DFT results

DFT (r2SCAN) gives monoclinic ordered Ta₂.₅Nb₂.₅Ir (C2/m, no. 12) a CIELAB lightness of 82, a CIELAB a* (+ red, − green) of 1, a yellowness (b*) of 3 and a CIELAB chroma of 4. DFT (r2SCAN) gives tetragonal Mg₂CuAu₄ (I4/mmm, no. 139) a real part of the dielectric constant at a wavelength of 633 nm of -15 and an ε_2 at 633 nm of 13. DFT (r2SCAN) gives Eu6SbO12 (R-3) a calculated band gap of the insulating spin channel of 4.76 eV. r2SCAN+rVV10 gives orthorhombic Cs₅Rb₂OCl (Cmc2₁, no. 36) a calculated energy band gap of 0.00 eV.